Simulation summary

DFT (LDA) gives Ni13Au3 (No. 38) (remark: doubtful: the average over energy may be far from the value at the Fermi level itself, and can even change the other way) a spin polarisation near the Fermi level of -59.98 %. PBEsol+DMFT predicts that a neutral Zr-site vacancy in ZrWMoN2 (No. 9) (30-atom supercell) has a largest lasting moment of a d shell in the paramagnet of 0.125 μB and a largest instantaneous moment of a d shell of 1.742 μB. PBEsol+SOC predicts that the (100) surface of LaRuFeP2 (I-4m2) (3.9 Å film) has a largest spin moment on one atom of 1.707 μB and a largest orbital moment on one atom, in size of 0.035 μB. HSE12 predicts that a slab model of the (111) surface of Cs2ThI6 (around 14 Å in thickness, indices relative to the ordered structure's axes, outermost I exchanged for Br) has a calculated band gap of 4.66 eV. PET-OMat-S (machine-learned potential) gives Ru replacing Co in La3CoBi (No. 166) (1/7 substitution) a substitution energy of -0.10 eV. DFT-PBEsol predicts that La5Pt2Sn (No. 69) has a density of states within about 0.4 eV of the Fermi level of 1.091 states/eV per atom. hybrid DFT (HSE06) predicts that a neutral Y-site vacancy (site 1 of 2) in Y6ZnSe5 (No. 12) (36-atom supercell, referenced to the pure elements) (remark: doubtful: it includes the strain energy of another functional's geometry) has a formation energy of 2.00 eV. PBEsol+DMFT predicts that a (110)-oriented Pt2Pd surface (No. 139) (3.9 Å slab) has a largest lasting moment of a d shell in the paramagnet of 0.076 μB, a largest instantaneous moment of a d shell of 0.766 μB and a mass enhancement of the quasiparticles of 1.041.